{"formula": "substrate-free Hf0.5Zr0.5O2 film 8 cation layers thick, cut parallel to the (-101) plane of the monoclinic P21/c crystal", "case": "Hf and Zr in alternate planes, with 3 HCl taken up on each face per 35 Å² cell", "xc": "one-shot HSE06 on r2SCAN+rVV10 orbitals and geometries", "remark": "not checked against measurements; sensitive to the arrangement of H; the k-mesh can miss a band edge", "energy from the valence band maximum to the vacuum level (average of both surfaces) [eV]": 8.56, "electron affinity χ (two-surface average) [eV]": 3.71, "computed band gap (counting any surface states) [eV]": 4.84}
{"formula": "a free-standing (001) film of 6 cation layers cut from tetragonal (P42/nmc) ZrO2", "case": "indexed on a 3.6 × 3.6 × 5.2 Å cell, 1×2 cell, bare", "xc": "HSE06 on r2SCAN+rVV10 geometries", "remark": "this method missed its lab check; the k-mesh can miss a band edge", "ionisation potential from the bulk valence band maximum averaged over the two faces [eV]": 8.85}
{"formula": "t-HfO2 (101) slab in vacuum (P42/nmc, 3 cation layers)", "case": "indexed on a 3.6 × 3.6 × 5.2 Å cell, with 4 × (O replaced by 2 F) on each face per 45 Å² cell", "xc": "r2SCAN+rVV10", "remark": "not checked against measurements; it may have no barrier to the lower form; only metastable; the k-mesh can miss a band edge", "energy from the valence band maximum to the vacuum level (average of both surfaces) [eV]": 10.54, "electron affinity χ (two-surface average) [eV]": 5.08, "computed band gap (counting any surface states) [eV]": 5.47}